First-principles data

Q: What does PBEsol give for a complex of a vacant indium site and an iron dopant on an indium site in InP (in the lowest form on its migration path) (remark: a rival form or path lies close; the same calculation in r2SCAN missed its lab check)?
A: The V_rel (q = -3, E_F = VBM) is -38.9 Å³ and the Ω_rel for q = -3 with E_F at the conduction-band minimum is -77.4 Å³.

Q: What does r2SCAN give for Cl on O's site next to Cl on O's site in α-Al2O3 (R-3c) (in its lowest form at each charge) (remark: not checked against measurements)?
A: The relaxation volume in charge state 0 is 32.2 Å³, the rate of change of formation energy with (001) in-plane biaxial tensile strain at charge 0 is -892 meV/%, the strain sensitivity of the defect formation energy under [100] uniaxial tensile stress, signed minimum over orientations (q = 0) is -339 meV/% and the strain derivative of the defect formation energy for uniaxial stress along [100] (tensile strain positive), charge state 0, maximum over defect orientations is -289 meV/%.

Q: What does HSE06 give for a complex of a tantalum dopant on a hafnium site and a scandium dopant on a hafnium site in ordered Hf0.5Zr0.5O2 (Pc) (an ordered alloy, in its lowest form at each charge) (remark: not checked against measurements)?
A: The V_rel (q = +1, E_F = VBM) is -2.7 Å³ and the Ω_rel for q = +1 with E_F at the conduction-band minimum is -0.9 Å³.

Q: What does DD-r2SCAN give for Ge on Si's site next to N on O's site in alpha-quartz SiO2 (P3221) (in its lowest form at each charge) (remark: not checked against measurements)?
A: The relaxation volume in charge state 0 is 5.5 Å³.

Task: estimate the DD-r2SCAN result for a complex of a chlorine dopant on a carbon site and a carbon antisite on the silicon site in 4H-SiC (P63mc) (in its lowest form at each charge) (remark: not checked against measurements).
Answer: V_rel (q = +1, E_F = VBM) 1.5 Å³, Ω_rel for q = +1 with E_F at the conduction-band minimum 2.0 Å³, linear strain dependence of the formation energy under in-plane biaxial tension on (001), defect charge +1, Fermi level pinned at the valence band edge -132 meV/%, lowest slope of formation energy vs. tensile strain among defect orientations, uniaxial stress along [100], charge +1, Fermi level at the valence band maximum -96 meV/% and strain coefficient of the formation energy (tension positive) for uniaxial loading along [100] with free lateral relaxation, most positive over orientations, charge +1, Fermi level at E_V 35 meV/%

Q: What does r2SCAN give for B trapped at a vacancy of Al in TiAlN2 (I41/amd) (B next to 3 N, one Ti atom moved from its own site to a site of Al) (remark: rough, from a coarse k-mesh)?
A: The V_rel is 1.2 Å³.

Task: estimate the HSE06 result for a complex of a vacant oxygen site and a titanium dopant on a zirconium site in monoclinic ZrO2 (in its lowest form at each charge) (remark: not checked against measurements).
Answer: V_rel (q = +2, E_F = VBM) -4.6 Å³, Ω_rel for q = +2 with E_F at the conduction-band minimum -5.8 Å³, linear strain dependence of the formation energy under in-plane biaxial tension on (001), defect charge +2, Fermi level pinned at the valence band edge 135 meV/% and strain coefficient of the formation energy for uniaxial stress along [100], tension positive, charge state q = +2, E_F = VBM 65 meV/%

Q: What does DD-r2SCAN give for a complex of a vacant arsenic site and a silicon dopant on an aluminum site in AlAs (in its lowest form at each charge) (remark: not checked against measurements)?
A: The V_rel (q = -1, E_F = VBM) is -26.7 Å³, the Ω_rel for q = -1 with E_F at the conduction-band minimum is -23.8 Å³, the lower bound over defect orientations of the formation energy change per unit tensile biaxial strain in the (001) plane, charge -1, Fermi level at VBM is 131 meV/%, the largest (most positive) strain derivative of the formation energy among defect orientations, (001) biaxial tension, charge state -1, Fermi level at the valence band maximum is 147 meV/%, the lowest slope of formation energy vs. tensile strain among defect orientations, uniaxial stress along [110], charge -1, Fermi level at the valence band maximum is -12 meV/% and the strain coefficient of the formation energy (tension positive) for uniaxial loading along [110] with free lateral relaxation, most positive over orientations, charge -1, Fermi level at E_V is 141 meV/%.